optB86b-vdW on r2SCAN geometries predicts that dissolved Y in orthorhombic ZrSi2 (zirconium disilicide) (Cmcm) (chemical potentials bounded by the elemental phases or spontaneous vacancy formation, competing compounds not considered) (remark: the same calculation in r2SCAN missed its lab check) has an equilibrium activation energy of diffusion by Zr vacancies, from its most stable site (Zr-rich) of 8.61 eV and an equilibrium activation energy of diffusion by Zr vacancies, from its most stable site (Si-rich) of 6.60 eV. RPBE on r2SCAN geometries gives dissolved Au in orthorhombic Mo2C (dimolybdenum carbide) (Pbcn) (chemical potentials bounded by the elemental phases or spontaneous vacancy formation, competing compounds not considered) (remark: the same calculation in r2SCAN missed its lab check) an equilibrium activation energy of diffusion by Mo vacancies, from its most stable site (Mo-rich) of 4.79 eV and an equilibrium activation energy of diffusion by Mo vacancies, from its most stable site (C-rich) of 4.52 eV. LAK on r2SCAN geometries predicts that an O atom (bonded to 2 Ga and 1 Zn; 3.65 Å from the defect) at an O vacancy (charge +2; the missing O was bonded to 2 Ga and 2 Zn; nearest metals Ga at 2.2 Å, Ga at 2.4 Å, Zn at 2.5 Å, Zn at 2.8 Å and Ga at 3.4 Å) in a-Ga-Zn-O (cation ratio Ga:Zn = 5:1) (remark: such values missed their lab check; a learned potential made the glass) has a quadrupole coupling C_Q of ¹⁷O of 5.00 MHz. DD-PBE0 on HSE06 geometries predicts that an In–Zn defect pair (In_{Ga}–Zn_{Ga}) in α-gallium nitride (charge 0, spin 1/2, about Cs symmetry, nucleus: N with 2 Ga at 1.91 Å, 1 Zn at 1.98 Å and 1 In at 2.12 Å, 3.16 Å from the atom with the most spin) has an isotropic ¹⁴N hyperfine coupling a of 7.23 MHz, an axial ¹⁴N hyperfine coupling b (A∥ = a + 2b) of 7.49 MHz, a quadrupole coupling eQVzz/h of ¹⁴N of 1.10 MHz and a net spin on the atom (in its Voronoi cell) of 0.147 electrons. rev-vdW-DF2 on r2SCAN+rVV10 geometries predicts that the reaction Si-O + HBr → Si-Br + H-O of one molecule with one Si-O bond in amorphous SiO2 of ordinary density, built by bond switching (at one 1.61 Å bond picked as typical, with the attacked Si bonded to 4 O, and the leaving O to 2 Si at an angle of 146° to the bond) (remark: the same calculation in r2SCAN+rVV10 missed its lab check on reaction energies; the glass is a bond-switching model; the attacked bond doesn't fully break) has a reaction energy (from the free gas and the empty glass, negative if favourable) of 1.49 eV. LAK on r2SCAN geometries predicts that an O atom (bonded to 1 Ga and 2 Zn; to 1 Ga and 3 Zn without the defect; 3.68 Å from the defect) at interstitial H (charge +1; as a hydroxyl; nearest metals Zn at 2.6 Å, Zn at 2.6 Å, Zn at 2.7 Å, Zn at 3.1 Å and Ga at 3.4 Å) in a-Ga-Zn-O (cation ratio Ga:Zn = 1:5) (remark: such values missed their lab check; a learned potential made the glass; includes a lasting rearrangement of the glass; the sign means little, as η is near 1) has a quadrupole coupling C_Q of ¹⁷O of -3.69 MHz. harmonic transition-state theory on RPBE//rev-vdW-DF2 gives the reaction HI* → H* + I* on Si-terminated Mo3Si(110) precovered with 6.7 I per nm² (1.35 nm² cell) (remark: any barrier to entering the layer is left out) a log10 of the reaction probability per collision from the gas (300 °C, if the layer doesn't block it) of -10.4. HSE06-D3//r2SCAN+rVV10 predicts that SiH2Cl2 at the mono-H-terminated Ge(110) surface, one H per topmost Ge (molecular adsorption, coverage 0.74 nm⁻²) (remark: not checked against measurements) has an adsorption energy (negative if bound) of -0.37 eV. LAK on r2SCAN geometries predicts that an O atom (bonded to 2 Ga and 1 Zn at 1.83 to 1.94 Å) in amorphous Ga-Zn oxide (Ga:Zn = 1:1) (defect-free, quenched sample 8) (remark: such values missed their lab check; a learned potential made the glass) has a quadrupole coupling C_Q of ¹⁷O of 4.94 MHz. rev-vdW-DF2 predicts that an ordered monolayer of the phosphonic acid C6H2F5O3P (R-PO(OH)2 → RPO3H* + H*, R = pentafluorophenyl, H* on a surface anion) on clean (10-10) facet of AlN (remark: not checked against measurements; a small difference, which magnifies errors; at one density or more, protons moved, so the layer isn't quite the equation's product) has a reaction energy per added molecule (on going from 2.59 to 3.24 per nm², negative if favourable) of -7.8 eV. r2SCAN+rVV10 gives a single Sn adatom at a B step (with a triangular microfacet) of Hf(0001) (remark: the slab's magnetism may be an artefact) an energy at the step's foot relative to the terrace of -0.798 eV. RPBE predicts that Hf at the coincidence interface of Mo(110) with Al-terminated α-Al2O3(0001) (one solute atom per 0.77 nm², matched at 11:4 surface cells, rotated by 7.1°, Al2O3 strained by 2.4% and -3.9%) (remark: the same calculation in r2SCAN missed its lab check; an idealized interface, with no sites tried inside the Al2O3; the cell's two interfaces act on each other across the thin layer) has a Rice-Wang change in the work of separation per solute atom (negative if embrittling) (solute on the Mo fracture surface) of 1.12 eV. rev-vdW-DF2 with HSE06 band edges gives Cd on the Bi site in rhombohedral bismuth telluride (R-3m) (using elemental reference phases for the atomic chemical potentials) (remark: not checked against measurements) a formation energy with Fermi level in mid gap of 0.11 eV and a most stable charge with Fermi level in mid gap of -1 e. DD-RSH-CAM gives Li on Al's site in Ga3AlP4 (P-43m) (an ordered alloy) (remark: not converged with the cell's size; a charge may not be stable) a zero phonon line (electron capture at charge -1) of 1.72 eV, a relaxation energy (electron capture at charge -1) of 0.37 eV, a mean phonon energy (electron capture at charge -1) of 33 meV, a lower bound on the Huang Rhys factor (electron capture at charge -1) of 11.3, a classical barrier to nonradiative capture (electron capture at charge -1) of 1.21 eV and an emission peak if radiative (electron capture at charge -1) of 1.35 eV. r2SCAN+rVV10//rev-vdW-DF2 gives CH3Br adsorbed on the ZrAl3(110) surface, D0₂₃ structure, Al-terminated (remark: the same calculation in rev-vdW-DF2 missed its lab check on binding energies) a harmonic free energy of adsorption at 10 Pa (200 °C) of 0.62 eV, a harmonic free energy of adsorption at 10 Pa (300 °C) of 0.83 eV and a harmonic free energy of adsorption at 10 Pa (400 °C) of 1.03 eV. B3LYP-D4/C-PCM gives Si–H bond breaking in the silicon cluster model SiH2(SiH3)–H by the HF2⁻ anion and NH4⁺ cation in aqueous solution (3 more waters included explicitly, 1 mol dm⁻³ etchant with its components already associated, proceeds associatively) (remark: this method missed its lab check) a Gibbs energy rise at 25 °C (between the two points that set ωB97M-V's barrier) of 89.7 kJ/mol. TASK predicts that a nitrogen dangling bond with three Ga neighbours plus an added F atom, near the interface of Si3N4 grown on the polar faces of Al0.25Ga0.75N (1.0 Å inside Al0.25Ga0.75N from interface 2, Si3N4/Al0.25Ga0.75N on the (000-1) N face) (remark: one site in one model; shallow levels aren't counted; a lower structure may be missing; the passivant doesn't stay bonded at the defect; the defect moves or rebonds away from this site; a nearby site is lower; a lower state of another sort isn't counted; its depth differs with its charge) has a stable charge with the Fermi level at the VBM of Al0.25Ga0.75N of 0.00 e and a stable charge with the Fermi level at the CBM of Al0.25Ga0.75N of -2 e. PBEsol ΔSCF on r2SCAN geometries predicts that a Mg–S defect pair (Mg_{Hf}–S_{O}) in baddeleyite-type hafnium oxide (charge +2, on the O site with 3 Hf at 2.04 to 2.14 Å, atom: S with 2 O at 1.57 to 1.62 Å, 1 Mg at 2.34 Å and 2 Hf at 2.64 to 3.31 Å, part of the defect) (remark: such values missed their lab check, which had only other elements) has a core-level S 2p binding-energy shift (relative to S on O's site at charge 0) of 5.20 eV. PBEsol on r2SCAN geometries gives Na on the Ta site in hexagonal TaN (tantalum nitride) (P-62m) (lowest of the nonequivalent sites, elemental-reference or zero-vacancy-energy bounds for the rich limits, equilibrium with other compounds disregarded) (remark: not checked against measurements; may not be converged with the cell's size) a solution energy (Ta-rich, Na from bulk Na) of 2.25 eV and a solution energy (N-rich, Na from bulk Na) of -0.44 eV. PBE0-D3(BJ)/SMD//B3LYP-D4 with no outer waters gives the aqueous conversion of [Bi(C2H4NO2)2(H2O)3]⁺ (roughly pentagonal bipyramidal, singlet, ligand bound by 2 amine N and 2 carboxyl O) to [Bi(C2H4NO2)2(H2O)2]⁺ (octahedral, singlet, ligand bound by 2 amine N and 2 carboxyl O) (balanced by liquid water; ligand, in any protonation state: glycinate) (remark: not checked against measurements) a standard Gibbs energy change at 25 °C of -5.6 kJ/mol. HSE06-D3(BJ)//r2SCAN+rVV10 with a ωB97M-V cluster correction predicts that the reaction O-H* + WF6 → O-WF5* + HF (first ligand exchange) on 4H-SiC(0001):OH (one OH per top Si) (in-plane supercell area 0.98 nm²) (remark: not checked against measurements; on the hexagonally stacked one of this polytype's two terraces; that state lies past the path's highest saddle) has an adsorption energy before reaction (negative if bound) of -0.23 eV. transition-state theory with Eckart tunneling on PW6B95-D3(BJ)//ωB97X-D3(BJ) predicts that the protonolysis reaction Zr(OH)2Cl2(g) + H2O(g) → Zr(OH)3Cl(g) + HCl(g) (remark: the same calculation in ωB97M-V missed its lab check on rates) has a log10 of the rate constant in cm³ molecule⁻¹ s⁻¹ (100 °C, high-pressure limit) of -17.1, a log10 of the rate constant in cm³ molecule⁻¹ s⁻¹ (200 °C, high-pressure limit) of -16.2, a log10 of the rate constant in cm³ molecule⁻¹ s⁻¹ (300 °C, high-pressure limit) of -15.7 and a log10 of the rate constant in cm³ molecule⁻¹ s⁻¹ (400 °C, high-pressure limit) of -15.2. PBEsol on r2SCAN geometries gives Zn on Ta's site in amorphous Cu50Ta50 (mean over sites) (remark: the same calculation in r2SCAN missed its lab check; a learned potential made the glass; only 2 sites gave a value; sites were chosen for an easy hop of the host's atom) an activation energy of the vacancy hop relative to Ta's own (barrier difference less binding) of -0.14 eV. harmonic transition-state theory on optB88-vdW//rev-vdW-DF2 gives the surface reaction Si3H8(ad) → SiH3SiHSiH3(ad) + H(ad) on the Si termination of C54-TiSi2(111) in the presence of 5.9 preadsorbed I atoms per nm² (slab cell with a surface area of 1.36 nm²) (remark: the same calculation in rev-vdW-DF2 missed its lab check on clean surfaces' barriers; the surface itself rearranges; the layer rearranges into a higher form than its reference, and a lower one may exist; the layer has a lower arrangement that the search missed) a log10 of the backward rate constant in s⁻¹ (300 °C, per site at unit coverages) of 5.1.